DFT results

1. Rh at the bcc Mo Σ9 (114)[1-10] symmetric tilt GB, Mo substitutional site, 1.9 Å off the boundary plane, 1 solute/0.84 nm²: DFT (r2SCAN) (remark: this method missed its lab check) segregation energy from a substitutional site in bulk Mo (negative if bound) -0.78 eV
2. Hf at the coincidence interface of Mo(001) with TiN(001), substituting on the most compressed Mo site, one solute atom per 0.79 nm², matched at 8:9 surface cells, rotated by 45°, TiN strained by -0.7% and -0.7%: DFT (r2SCAN) (remark: not checked against measurements; an idealized interface, with no sites tried inside the TiN) segregation energy from a substitutional site in bulk Mo (negative if bound) 0.42 eV
3. V segregant at the O-terminated Mo(110)/SiO2(0001) coincidence interface (SiO2 as α-quartz), solute coverage 1 atom per 1.19 nm², 17:6 coincidence cell, 4.7° rotation, SiO2 strained -0.9% and -4.3%: DFT (PBEsol) (remark: not checked against measurements; an idealized interface, with no sites tried inside the SiO2; the partner has distorted) segregation energy from a substitutional site in bulk Mo (negative if bound) (most stable site) -0.55 eV